Crystal & Symmetry & Method & Color coordinate L* & CIELAB a* & CIELAB b* (+ yellow, − blue) & C* (CIELAB color) \\
\hline
Ca$_3$Pd$_9$AuB$_2$ & P-3m1, No. 164 & r²SCAN & 81 & 0.00 & 3 & 3 \\